DFT results

Formula; Space group; Theory; E_f [eV/atom]
intermetallic Mg8Rh2Pt; C2/m, monoclinic; DFT-r2SCAN; -0.43
lanthanum magnesium iridium boride La2MgIr5B2; P4/mbm, tetragonal; DFT-r2SCAN; -0.56